Calculated properties

Ge(110) surface with all other surface sites capped by H, reaction Ge2H6(g) → Ge2H5* + H* (dissociative adsorption) at two bonded surface atoms (bare Ge and bare Ge), A = 1.36 nm² per surface cell by r²SCAN+rVV10 => zero-point energy correction to the activation energy from the adsorbed state -0.03 eV, ZPE contribution to the saddle-point energy relative to the separated reactants -0.03 eV, zero-point energy correction to the adsorption energy before reaction 0.00 eV, zero-point energy correction to the reaction energy from the separated reactants to the product 0.04 eV